Computed values

crystal  symmetry  system  functional  remark  result
rhombohedral Y₅SeP₄  R3̄m  -  GAM  doubtful: it includes the strain energy of another functional's geometry  formation energy per atom -1.1 eV atom⁻¹
LaCuGe  P-6m2  +1.5% biaxial strain in the (0001) plane  r2SCAN meta-GGA  -  strain perpendicular to the (0001) plane -0.871 %